Calculated properties

Crystal, Space group, Case, Theory, Remark, CBM effective mass [m0]
YScInN3, I4mm, +2% biaxial strain in the (100) plane, DFT (PBEsol), doubtful, 0.28
WMoS4, Cm, -, DFT (PBE), doubtful, 0.64
Ba4Zr3SnO12, P4/mmm, "under biaxial strain of +2% in the (001) plane, other dimensions fixed", vdW-DF-cx, -, 0.58
Be2Zn2SeSTe2, P3m1, -, optB88-vdW+U, -, 0.24